Formula & Space group & Theory & Remark & Result \\
\hline
monoclinic Au$_{3}$GeP$_{7}$ & P2$_{1}$/m, No. 11 & r2SCAN with spin–orbit coupling & The undoped crystal's own electrons and holes change the coefficient by 10 μV/K or more up to 10²⁰ per cm³ at 300 K, up to 10²¹ at 600 K and up to 10²¹ at 900 K, and the second set's often at heavier doping and lower temperature too. Those values hang on the overlap, and on giving electrons and holes the same relaxation time. r2SCAN can close a real gap. HSE06 gives these bands no gap & Seebeck coeff. (intrinsic, 3rd most conductive direction, 300 K) 30 μV/K; Seebeck coeff. (intrinsic, 3rd most conductive direction, 600 K) 37 μV/K; Seebeck coeff. (intrinsic, 3rd most conductive direction, 900 K) 36 μV/K \\
monoclinic LaAg$_{2}$BiS$_{4}$ & P2/m, No. 10 & HSE06 with spin–orbit coupling & - & thermopower S (undoped, best-conducting direction, 600 K) -364 μV/K; thermopower S (undoped, best-conducting direction, 900 K) -184 μV/K; thermoelectric power of the undoped crystal along its second-best conducting axis at 600 K 563 μV/K; thermoelectric power of the undoped crystal along its second-best conducting axis at 900 K 426 μV/K; Seebeck coeff. (intrinsic, 3rd most conductive direction, 600 K) 419 μV/K; Seebeck coeff. (intrinsic, 3rd most conductive direction, 900 K) 387 μV/K \\
tetragonal Ga$_{2}$Te$_{5}$ & I4/m, No. 87 & HSE06 with spin–orbit coupling & - & a-axis Seebeck coefficient α$_{a}$ (undoped, T = 900 K) 26 μV/K; intrinsic Seebeck coefficient along the c axis at 900 K -742 μV/K \\
CdI2-type SnSe$_{2}$ & - & r2SCAN with spin–orbit coupling & The undoped crystal's own electrons and holes change the coefficient by 10 μV/K or more up to 10¹⁸ per cm³ at 600 K and up to 10¹⁹ at 900 K, and the second set's often at heavier doping and lower temperature too. Those values, of which some even have their sign reversed, hang on the gap, and on giving electrons and holes the same relaxation time. r2SCAN usually makes a gap too narrow. HSE06 gives these bands a gap of 1.21 eV & a-axis Seebeck coefficient α$_{a}$ (undoped, T = 600 K) -512 μV/K; a-axis Seebeck coefficient α$_{a}$ (undoped, T = 900 K) -369 μV/K; intrinsic Seebeck coefficient along the c axis at 600 K -88 μV/K; intrinsic Seebeck coefficient along the c axis at 900 K -66 μV/K \\
Ba2ZnAs2 & Ibam & r2SCAN with spin–orbit coupling & The undoped crystal's own electrons and holes change the coefficient by 10 μV/K or more up to 10¹⁹ per cm³ at 900 K, and the second set's often at heavier doping and lower temperature too. Those values hang on the gap, and on giving electrons and holes the same relaxation time. r2SCAN usually makes a gap too narrow. HSE06 gives these bands a gap of 1.11 eV & intrinsic Seebeck coefficient at 600 K -11 μV/K; intrinsic Seebeck coefficient at 900 K -2 μV/K \\
tetragonal ordered Mg$_{0.2}$Hg$_{0.4}$Cd$_{0.4}$Se & I-4m2, No. 119 & HSE06 with spin–orbit coupling & - & a-axis Seebeck coefficient α$_{a}$ (undoped, T = 600 K) -534 μV/K; a-axis Seebeck coefficient α$_{a}$ (undoped, T = 900 K) -347 μV/K; intrinsic Seebeck coefficient along the c axis at 600 K -738 μV/K; intrinsic Seebeck coefficient along the c axis at 900 K -509 μV/K \\
Pd5GaP & P4/mmm & r2SCAN with spin–orbit coupling & The undoped crystal's own electrons and holes change the coefficient by 10 μV/K or more up to 10²⁰ per cm³ at 300 K, up to 10²¹ at 600 K and up to 10²¹ at 900 K, and the second set's often at heavier doping and lower temperature too. Those values, of which some even have their sign reversed, hang on the overlap, and on giving electrons and holes the same relaxation time. r2SCAN can close a real gap & a-axis Seebeck coefficient α$_{a}$ (undoped, T = 300 K) -3 μV/K; a-axis Seebeck coefficient α$_{a}$ (undoped, T = 600 K) -6 μV/K; a-axis Seebeck coefficient α$_{a}$ (undoped, T = 900 K) -8 μV/K; intrinsic Seebeck coefficient along the c axis at 300 K -1 μV/K; intrinsic Seebeck coefficient along the c axis at 600 K -2 μV/K; intrinsic Seebeck coefficient along the c axis at 900 K -1 μV/K \\
monoclinic RhV$_{3}$O$_{9}$ & C2/c, No. 15 & r2SCAN with spin–orbit coupling & The undoped crystal's own electrons and holes change the coefficient by 10 μV/K or more up to 10¹⁹ per cm³ at 900 K, and the second set's often at heavier doping and lower temperature too. Those values, of which some even have their sign reversed, hang on the gap, and on giving electrons and holes the same relaxation time. r2SCAN usually makes a gap too narrow. HSE06 gives these bands a gap of 2.19 eV & intrinsic Seebeck coefficient at 600 K -476 μV/K; intrinsic Seebeck coefficient at 900 K -367 μV/K \\
Ba2ZnSb2 & Ibam & HSE06 with spin–orbit coupling & - & intrinsic Seebeck coefficient at 300 K 278 μV/K; intrinsic Seebeck coefficient at 600 K 131 μV/K; intrinsic Seebeck coefficient at 900 K 68 μV/K \\
monoclinic SrAs$_{3}$ & C2/m, No. 12 & r2SCAN with spin–orbit coupling & The undoped crystal's own electrons and holes change the coefficient by 10 μV/K or more up to 10²⁰ per cm³ at 300 K, up to 10²⁰ at 600 K and up to 10²⁰ at 900 K, and the second set's often at heavier doping and lower temperature too. Those values, of which some even have their sign reversed, hang on the overlap, and on giving electrons and holes the same relaxation time. r2SCAN can close a real gap & thermopower S (undoped, best-conducting direction, 300 K) 30 μV/K; thermopower S (undoped, best-conducting direction, 600 K) 30 μV/K; thermopower S (undoped, best-conducting direction, 900 K) 22 μV/K; thermoelectric power of the undoped crystal along its second-best conducting axis at 300 K -12 μV/K; thermoelectric power of the undoped crystal along its second-best conducting axis at 600 K -29 μV/K; thermoelectric power of the undoped crystal along its second-best conducting axis at 900 K -43 μV/K \\
CdSc2S4 & Fd-3m & r2SCAN with spin–orbit coupling & - & intrinsic Seebeck coefficient at 900 K -315 μV/K \\
BiCuOTe & P4/nmm & r2SCAN with spin–orbit coupling & The undoped crystal's own electrons and holes change the coefficient by 10 μV/K or more up to 10²⁰ per cm³ at 300 K, up to 10²⁰ at 600 K and up to 10²¹ at 900 K, and the second set's often at heavier doping and lower temperature too. Those values, of which some even have their sign reversed, hang on the overlap, and on giving electrons and holes the same relaxation time. r2SCAN can close a real gap. HSE06 gives these bands a gap of 0.20 eV & intrinsic Seebeck coefficient at 300 K 10 μV/K; intrinsic Seebeck coefficient at 600 K -11 μV/K; intrinsic Seebeck coefficient at 900 K -21 μV/K \\